Calculated properties

## Sc<sub>4</sub>TiVNi<sub>6</sub> (space group C2/m)
vdW-DF-C09 results
density of states within about 0.4 eV of the Fermi level: 0.872 states/eV per atom

## GaInSe2 (space group R3m)
HSE results
calculated smallest direct gap: 0.999 eV

## CaCo<sub>2</sub>SiGe (space group I4mm)
HSE results
remark: without LO-TO splitting
highest zone-center phonon frequency: 406 cm-1

## V<sub>3</sub>S<sub>5</sub>Se (space group P3m1)
r²SCAN+D3(BJ)-ATM results
volume: 18.0 Å³/atom

## PtCd<sub>5</sub> (space group Cmmm)
GGA-PBEsol results
elastic Debye temperature: 187.5 K

## HfRhAs (space group F-43m), at the lattice parameters of TiRhAs
GGA-PBEsol results
lowest optical phonon at the zone centre (negative if imaginary): 212.2 cm⁻¹
birefringence (extraordinary less ordinary index): 0.000

## VB<sub>2</sub> (vanadium diboride) (space group R-3m)
MACE-MPA-0 (machine-learned potential) results
remark: without LO-TO splitting
highest zone-center phonon frequency: 927 cm-1

## CdSiF6 (space group R-3), on the lattice of HgSiF6
r²SCAN results
static dielectric constant: 5.3

## BaMo2O4 (space group Imma)
PBEsol+SOC results
largest spin moment on one atom: 1.997 μB
largest orbital moment on one atom, in size: 0.065 μB

## TiAgCu4 (space group F-43m), +4.5% shear strain between [001] and [110]
r²SCAN results
mean distance to the nearest neighbour: 2.510 Å
shortest distance from Ti to its first shell of neighbours: 2.774 Å
longest distance from Ti to its first shell of neighbours: 3.003 Å

## Nb<sub>2</sub>Mo<sub>2</sub>CN<sub>3</sub> (space group Pm)
r²SCAN results
formation energy: -0.82 eV/atom

## TiSnTe<sub>4</sub> (space group P3m1), at the lattice parameters of ZrSnTe<sub>4</sub>
r²SCAN+D3(BJ) results
mean distance to the nearest neighbour: 2.880 Å
mean distance from the Ti site to its 6 nearest neighbours: 2.828 Å

## KCaP (space group P4/nmm)
GGA-PBEsol results
volume: 30.3 Å³/atom

## Mg<sub>2</sub>SeTe (space group R-3m)
GGA-PBEsol results
elastic Debye temperature: 329.6 K

## Rb3KCl4F4 (space group Amm2, #38), strained +1.8% in shear between [001] and [100]
HSE results
calculated band gap: 4.70 eV

## TlScF<sub>6</sub> (space group R-3), ε = +3.6% along [0001], all other strain components zero
HSE results
calculated band gap: 6.06 eV